Calculated properties

| compound | space group | case | functional | remark | E$_{surf}$ [J/m^2] |
|---|---|---|---|---|---|
| Cd1 In8 P8 S8 Zn7 | P1, #1 | (111) facet | r²SCAN | - | 0.7 |
| AgCuZnSiTe4 | I-4 | (001) surface | r2SCAN+rVV10 | - | 0.5 |
| Al5 Ba1 | P6/mmm, #191 | (21$\bar{3}$2) facet | PBEsol | - | 0.9 |
| Cu2 Mg1 Y2 | P4/mbm, #127 | (001) facet | r²SCAN | - | 1.2 |
| CdNi4O8 | R-3m | (01-18) surface | r²SCAN | - | 0.9 |
| N1 Ti2 Zn1 | P6$_{3}$/mmc, #194 | (0001) facet | r2SCAN+rVV10 | - | 2.2 |
| Al1 Sc1 Zn11 | C2/m, #12 | (110) facet | r²SCAN | - | 1.0 |
| Ti1 V8 W3 | P3m1, #156 | (01$\bar{1}$2) facet | r²SCAN | - | 3.1 |
| EuZnGe | P63/mmc | (0001) surface | r2SCAN+rVV10 | - | 1.2 |
| Ni1 S4 Zr2 | Cm, #8 | (001) facet, NM calculation | r²SCAN | - | 0.5 |
| Si1 Sn3 | P$\bar{4}$m2, #115 | (211) facet | r2SCAN+rVV10 | perhaps lowered by a distortion | 0.9 |
| TiNbTc2 | Fm-3m | (331) surface | r2SCAN+rVV10 | - | 3.4 |
| As1 Ca1 Co1 H1 | P4/nmm, #129 | (001) facet | r²SCAN | - | 1.3 |
| Mn2Co2GaGe | Pmc21 | (102) surface | r²SCAN | - | 1.5 |
| MnCo5Ga4 | P4/mmm | (111) surface | r²SCAN | - | 1.9 |
| Cu1 Si1 Zr1 | Pnma, #62 | (102) facet | r²SCAN | - | 2.0 |
| perovskite CaMoO$_{3}$ | - | (101) facet | r2SCAN+U+rVV10 | - | 1.6 |
| CuSbAs2 | I-42d | (211) surface | r2SCAN+rVV10 | - | 0.7 |
| A15 Nb$_{3}$Os | Pm$\bar{3}$n, #223 | (211) facet | PBEsol | - | 3.0 |
| Ru1 Te2 | Pa$\bar{3}$, #205 | (210) facet | r2SCAN+rVV10 | - | 1.4 |
| Dy1 K1 O2 | R$\bar{3}$m, #166 | (0001) facet | r²SCAN | - | 0.8 |
| H1 Nb3 Sn1 | Ama2, #40 | (110) facet | r²SCAN | - | 1.9 |
| Al1 Sn1 Ti6 | P$\bar{6}$m2, #187 | (20$\bar{2}$1) facet | r²SCAN | - | 1.9 |
| Al1 Fe2 Mn1 | I4/mmm, #139 | (100) facet | r²SCAN | - | 1.9 |
| Ag2 Cd1 S1 Se3 Sn1 | P1, #1 | (100) facet | r²SCAN | - | 0.3 |
| Al5 Ra3 | P6$_{3}$/mmc, #194 | (0001) facet | r²SCAN | - | 0.4 |
| SrBiO3 | R3 | (11-20) surface | r²SCAN | - | 0.8 |
| Bi3 Ga1 Pd12 | P4/mmm, #123 | (113) facet | r²SCAN | - | 1.1 |
| Ba1 Ca2 O7 Ti2 | I4/mmm, #139 | (001) facet, another termination | r²SCAN | - | 1.0 |
| As1 Bi1 | R3m, #160 | (01$\bar{1}$5) facet | rev-vdW-DF2 | - | 0.5 |
| C2 N1 Zr3 | P$\bar{3}$m1, #164 | (10$\bar{1}$3) facet | r²SCAN | - | 2.0 |
| Al4 Tc1 | Cm, #8 | (041) facet | r²SCAN | - | 1.5 |